{"formula": "AgCrTeF2", "sg": "P4/mmm, #123", "case": "spins parallel", "xc": "DFT (LDA)", "average volume per atom [A^3/atom]": 16.6}
{"formula": "CdHg3S4", "sg": "P-43m", "case": "on the lattice of MgHg3S4", "xc": "MACE-MPA-0 (machine-learned potential)", "longitudinal sound velocity v_l (polycrystalline) [km s⁻¹]": 3.369, "v_t (polycrystal) [km s⁻¹]": 1.425, "Θ_D (elastic) [K]": 161.8}